Calculated properties

## dangling bond of N3≡Ga• type near the SiO₂ interface with both polar faces of Al₀.₂₅Ga₀.₇₅N, 0.6 Å into the Al0.25Ga0.75N from interface 1, the metal face, (0001), of Al0.25Ga0.75N against SiO2, total charge 0, reaction: Ga-H + H′2 → Ga-H′ + HH′
HISS results
remark: one path at one site in one model; not checked against measurements
reaction energy ΔEr (EFS − EIS): 0.00 eV

## zinc-blende GaAs (F-43m), interstitial W, charge +2, spin 1, about C3v symmetry, nucleus: As with 4 Ga at 2.46 to 2.55 Å and 1 W at 2.85 Å, 2.85 Å from the atom with the most spin, mean of 3 alike
DD-PBE0 on HSE06 geometries results
remark: the isotropic part lacks core polarization
isotropic part of the ⁷⁵As hyperfine interaction: -3.01 MHz
⁷⁵As dipolar hyperfine coupling A_dip (A∥ = A_iso + 2A_dip): 6.44 MHz

## vanadium aluminum carbide (P6₃/mmc), Ca incorporated on the Al sublattice (Ca_Al)
DFT-r2SCAN results
remark: not checked against measurements
solution energy of Ca relative to bulk Ca and bulk Al: 3.16 eV

## amorphous In-Zn oxide (In:Zn = 2:1), O atom (bonded to 3 In and 1 Zn; 3.14 Å from the defect) at interstitial H (charge -1; as H on metal; nearest metals In at 1.8 Å, In at 1.8 Å, In at 3.2 Å, In at 3.5 Å and In at 3.6 Å)
DFT-r2SCAN results
remark: such values missed their lab check; a learned potential made the glass; usually not the lowest form at this charge; includes a lasting rearrangement of the glass; the sign means little, as η is near 1
C_Q (e²qQ/h) of ¹⁷O: -1.70 MHz
η (EFG): 1

## clean nickel (111) surface, ordered monolayer of the phosphonic acid C10H6F17O3P (R-PO(OH)2 → RPO3H* + ½ H2, R = 1H,1H,2H,2H-perfluorodecyl), 2.75 × 10¹⁴ molecules/cm², 1 per cell
r²SCAN+rVV10 on rev-vdW-DF2 geometries results
remark: not checked against measurements
ΔE_rxn per molecule (vs uncoated surface + gas, negative if favourable): -2.36 eV
work function of the bare surface: 5.01 eV

## amorphous In-Ga-Zn oxide (In:Ga:Zn = 1:3:2), O atom (bonded to 2 Ga and 1 Zn; 2.79 Å from the defect) at an O vacancy (charge +2; the missing O was bonded to 1 In and 2 Ga; nearest metals Ga at 2.4 Å, In at 2.5 Å, Ga at 2.5 Å, Zn at 2.9 Å and Zn at 3.3 Å)
DFT-r2SCAN results
remark: such values missed their lab check; a learned potential made the glass
C_Q (e²qQ/h) of ¹⁷O: 3.84 MHz
η (EFG): 0.56

## Al₂O₃ film on (0001)-oriented 4H-SiC, Al atom (bonded to 4 O at 1.80 to 1.98 Å and 1 Al at 2.71 Å; 1.5 Å from the defect's centre; 1.5 Å into the amorphous Al2O3 from the interface at the C face (000-1) of 4H-SiC) at an O vacancy (charge 0; 2.1 Å into the amorphous Al2O3 from the interface at the C face (000-1) of 4H-SiC) in a stack
PBEsol ΔSCF on HSE06 geometries results
remark: atoms' shifts narrowly missed their lab check; one small model of the interface; the frozen core made Al's shifts 12% off in test molecules
Al 2p binding energy shift relative to the average inside the defect-free amorphous Al₂O₃: -1.16 eV
initial-state Al 2p CLS vs. the mean line of the defect-free a-Al₂O₃ interior: -0.25 eV
core-hole relaxation contribution to the Al 2p chemical shift vs. the defect-free a-Al₂O₃ interior average: -0.91 eV

## clean Si(001)-(2×1) surface, band of the Si-N stretch of NH2 bonded to Si (one mode per cell) at the reacting site after the step NH3(g) → NH2* + H* (at the two atoms of one dimer (bare Si and bare Si)), slab model with a cell area of 2.4 nm²
rev-vdW-DF2 results
remark: the product may have lower forms
⟨d⟩ of the stretching bonds: 1.735 Å

## clean TiN(100), surface Ti atom (bonded to 5 N, and to C of the adsorbate; 0.1 Å above the adsorbate-free surface's top heavy atom) beside the adsorbed product of the step ZnEt2 → ZnEt* + Et*, adsorbed at a surface density of 0.86 × 10¹⁴ per cm²
PBEsol ΔSCF on r²SCAN+rVV10 geometries results
remark: its lab check passed, but had no case like this; its calibration, in a metal, may not carry over; the product may have lower forms
BE(Ti 2p3/2) relative to the Fermi edge with single-line experimental calibration: 454.98 eV

## aqueous oxidation of the Si-Si bond of Si(SiH₃)₂F-SiH₃ (a silicon cluster model) by peracetic acid with HF, 3 more explicit waters, c(etchant) = 1 mol/L, etchant preassembled, oxidation in multiple steps
r²SCAN-D4/SMD//B3LYP-D4 results
remark: this method missed its lab check; in ωB97M-V/SMD it lies below a neighboring minimum, so is no barrier from that side
G(TS1) − G(separated reactants) for Si–O bond formation with H transfer at 25 °C: 34.2 kJ/mol

## amorphous In-Ga-Zn-O (In:Ga:Zn = 2:3:1), O atom (bonded to 3 Ga; 3.72 Å from the defect) at an O vacancy holding two H (charge +2; as one H on metal and a hydroxyl; the missing O was bonded to 1 In and 2 Ga; nearest metals Ga at 1.8 Å, In at 2.2 Å, Ga at 2.5 Å, Ga at 3.4 Å and Ga at 3.8 Å)
DFT-r2SCAN results
remark: such values missed their lab check; a learned potential made the glass
C_Q (e²qQ/h) of ¹⁷O: 6.27 MHz
η (EFG): 0.01

## [M − C3H5]⁺ formation by electron-impact dissociative ionization of gas-phase M = Mo(allyl)(CO)₂, e⁻ + M → Mo(CO)₂⁺ + allyl + 2 e⁻
CCSD(T)//ωB97X-D3(BJ) results
remark: not checked against measurements; a large triples correction; a ground state's spin is unsure
0 K thermochemical threshold energy: 9.89 eV

## amorphous In-Zn mixed oxide with a molar In-to-Zn ratio of 1:1, O atom (neighbours Zn at 1.93 Å (which has 4 O), Zn at 1.97 Å (3 O), In at 2.21 Å (5 O), In at 2.49 Å (5 O); 2.77 Å from the defect) at an O vacancy with one H 2.2 Å away (charge -1; as H on metal; the missing O was bonded to 2 In and 1 Zn; the metals nearest to the vacant site are In at 1.6 Å, In at 1.8 Å, Zn at 2.3 Å, In at 3.2 Å and In at 3.3 Å)
HSE06 ΔSCF on r²SCAN geometries results
remark: not checked against measurements; a learned potential made the glass; the structure isn't a minimum in HSE06; it may ionize in a larger cell; metals trap two of the electrons, and in HSE06 such forms are almost never as stable as charge +1; without the cell's charged background, about 0.2 eV higher per unit of positive charge
O 1s core-level binding energy shift relative to the O average in the defect-free film: 0.05 eV

## ruthenium aluminide (Pm-3m), antisite mixing between the sublattices, degree of long-range order 0.51 on a scale from 0 (random) to 1 (ordered), ferromagnetic initial guess
DFT-PBEsol results
remark: relaxed without spin
density: 7.80 g/cm^3
volume change relative to the perfect crystal with the same number of lattice sites (uncertainty at least 0.5 percentage points): 3.4 %

## AlInP₂ (P-4m2), Fe interstitial (Feᵢ), optimal growth conditions for doping, Fe at -0.14 eV on a chemical-potential scale where the pure element is 0
r²SCAN with HSE06 band edges results
remark: a lower state may be missing; not checked against measurements
formation energy E_f of the defect with charge +2 for a Fermi level at the top of the valence band: 0.34 eV
formation energy E_f of the defect with charge +1 for a Fermi level at the top of the valence band: 1.01 eV
formation energy E_f of the defect with charge 0 for a Fermi level at the top of the valence band: 2.56 eV
formation energy E_f of the defect with charge -1 for a Fermi level at the top of the valence band: 4.96 eV
formation energy (EF = Eg/2): 2.14 eV

## adsorbed CH₃ on RhAl(110) (mixed Al/Rh termination, Cl precoverage 4.0 nm⁻²), periodic surface cell of 1.01 square nanometres
RPBE//rev-vdW-DF2 results
remark: the same calculation in rev-vdW-DF2 missed its lab check on clean surfaces
E_ads (negative if bound): -1.21 eV
change in adsorption energy relative to the clean surface (positive = weaker binding): 0.15 eV